According to PET-OMat-S (machine-learned potential), tetragonal BeZnGe2Bi4 (space group I-4, No. 82) (remark: without LO-TO splitting) has a highest optical phonon frequency at Γ of 414 cm⁻¹.
At the HSE06 level, cubic Nb3CrC4 (space group Pm-3m, No. 221) (-1% biaxial strain parallel to (001)) (remark: without LO-TO splitting) shows a highest optical phonon frequency at Γ of 657 cm⁻¹.
At the GGA-PBEsol level, RaSnF6 (space group R-3) (at 3 GPa) (remark: without LO-TO splitting) shows a highest optical phonon frequency at Γ of 561 cm⁻¹.
According to r²SCAN, monoclinic NaO2Cl (space group C2/c, No. 15) (under uniaxial strain of +1% in the [001] direction, other dimensions fixed) (remark: without LO-TO splitting) has a highest optical phonon frequency at Γ of 839 cm⁻¹.
According to PET-OMat-S (machine-learned potential), hexagonal Zr3Bi (space group P63/mmc, No. 194) (remark: without LO-TO splitting) has a highest optical phonon frequency at Γ of 183 cm⁻¹.
At the HSE06 level, trigonal LaPtSb (space group P3m1, No. 156) (remark: without LO-TO splitting) shows a highest optical phonon frequency at Γ of 188 cm⁻¹.
At the BEEF-vdW level, Ir2Cd3 (space group P-3m1) (on the lattice of Ir2In3) (remark: without LO-TO splitting) shows a highest optical phonon frequency at Γ of 205 cm⁻¹.
According to PET-MAD-S 1.6 (machine-learned potential), monoclinic NaSnH (space group P21/m, No. 11) (remark: without LO-TO splitting) has a highest optical phonon frequency at Γ of 1418 cm⁻¹.
At the vdW-DF-C09 level, rhombohedral In2PbBr6 (space group R3, No. 146) (remark: without LO-TO splitting) shows a highest optical phonon frequency at Γ of 193 cm⁻¹.
At the PET-OMat-S (machine-learned potential) level, orthorhombic Sc2HfN2 (space group Immm, No. 71) (remark: without LO-TO splitting) shows a highest optical phonon frequency at Γ of 518 cm⁻¹.
At the GGA-PBEsol level, cubic CrFeCoPb (space group F-43m, No. 216) (constrained to the CrFeCoGe lattice) (remark: without LO-TO splitting) shows a highest optical phonon frequency at Γ of 313 cm⁻¹.
According to GFN1-xTB (tight binding), trigonal In3Ga2AlN6 (space group P3m1, No. 156) (remark: without LO-TO splitting) has a highest optical phonon frequency at Γ of 524 cm⁻¹.
At the r²SCAN level, trigonal Cu4SSeTe2 (space group P3m1, No. 156) (+1% biaxial strain parallel to (10-10)) (remark: without LO-TO splitting) shows a highest optical phonon frequency at Γ of 271 cm⁻¹.
According to GGA-PBEsol, La2Ag2SiAl (space group P3m1) (remark: without LO-TO splitting) has a highest optical phonon frequency at Γ of 270 cm⁻¹.
According to PET-MAD-S 1.6 (machine-learned potential), cubic Ba2MgCrO6 (space group Fm-3m, No. 225) (remark: without LO-TO splitting) has a highest optical phonon frequency at Γ of 717 cm⁻¹.
According to HSE06, cubic SrYAl4 (space group F-43m, No. 216) (+1% biaxial strain parallel to (110)) (remark: without LO-TO splitting) has a highest optical phonon frequency at Γ of 334 cm⁻¹.
According to MACE-MPA-0 (machine-learned potential), trigonal BaPtBiO6 (space group P312, No. 149) (remark: without LO-TO splitting) has a highest optical phonon frequency at Γ of 565 cm⁻¹.
According to LDA, Rb2AuCl (space group Fm-3m) (remark: without LO-TO splitting) has a highest optical phonon frequency at Γ of 103 cm⁻¹.
According to r²SCAN, cubic K2LiGaF6 (space group Fm-3m, No. 225) (remark: without LO-TO splitting) has a highest optical phonon frequency at Γ of 542 cm⁻¹.
At the optB88-vdW level, tetragonal tungsten digermanide (WGe2) (space group I4/mmm, No. 139) (remark: without LO-TO splitting) shows a highest optical phonon frequency at Γ of 250 cm⁻¹.
According to r²SCAN, rhombohedral Al2AsSb (space group R3m, No. 160) (uniaxially strained by +0.5% along [11-20]) (remark: without LO-TO splitting) has a highest optical phonon frequency at Γ of 361 cm⁻¹.
According to GGA-PBEsol, orthorhombic Al6PAs5 (space group C222, No. 21) (-0.75% biaxial strain parallel to (001)) (remark: without LO-TO splitting) has a highest optical phonon frequency at Γ of 417 cm⁻¹.
At the GGA-PBEsol level, tetragonal NbRuSi (space group I4mm, No. 107) (remark: without LO-TO splitting) shows a highest optical phonon frequency at Γ of 379 cm⁻¹.
According to PET-MAD-S 1.6+D3(BJ) (machine-learned potential), hexagonal Rb2CdZnP2 (space group P-6m2, No. 187) (remark: without LO-TO splitting) has a highest optical phonon frequency at Γ of 323 cm⁻¹.